First-principles data

monoclinic Sr6Bi3P in P21/c, No. 14 / r²SCAN+rVV10 / bulk over shear modulus: 2.19 / longitudinal sound speed: 3.12 km/s / transverse sound speed: 1.66 km/s / mean sound speed: 1.86 km/s / Debye temperature: 162 K / minimum lattice thermal conductivity: 0.31 W/(m K)
tetragonal NbNi3Zn2 in P4/mmm, No. 123 / r²SCAN / interband ε2 (0.5 eV): 74 / interband ε2 (0.75 eV): 52 / interband ε2 (1 eV): 41 / interband ε2 (1.25 eV): 32 / interband ε2 (1.5 eV): 29 / interband ε2 (2 eV): 17
monoclinic Ba2AlSi in P21/m, No. 11 / r²SCAN / states at the Fermi level: 0.40 per eV per atom
antiperovskite MgCo3C in Pm-3m, No. 221 / r²SCAN / bulk modulus: 183 GPa
hexagonal Hf6AuAl2 in P-62m, No. 189 / r²SCAN / interband ε2 (3 eV): 15 / interband ε2 (5 eV): 8.4
Sr2La2MgTi3O12 in P21/c / r²SCAN / field gradient Vzz (Sr): -2.37 ×10²¹ V/m² / field gradient's asymmetry (Sr): 0.76 / quadrupole coupling size (Sr): 17.5 MHz / highest NQR line (Sr): 2.77 MHz / field gradient Vzz (La): 11.5 ×10²¹ V/m² / field gradient's asymmetry (La): 0.82
MnP-type RuAs / r²SCAN / states at the Fermi level: 0.17 per eV per atom
tetragonal ordered Ta0.2Nb0.8Mo in P4/mmm, No. 123 / r²SCAN / shear modulus: 78.4 GPa / Young's modulus: 211 GPa / Poisson ratio: 0.35 / density: 10.3 g/cm³ / hydrostatic bulk modulus: 231 GPa / universal anisotropy index: 0.76